Computed values

Formula; Space group; System; Method; Result
trigonal Zn₂MgS₂Te; P3m1; neutral antisite magnesium on the zinc sublattice (next to 1 S and 3 Te), supercell of 54 atoms; DFT-r2SCAN; "mean outward displacement of first-shell atoms from the defect site 0.086 angstrom; maximum change in position of a host atom 0.160 angstrom"
SnSe; -; gallium-for-tin substitution in a sheet, sublattice concentration 1/18; DFT-r2SCAN; E_vac − E_CBM 4.0 eV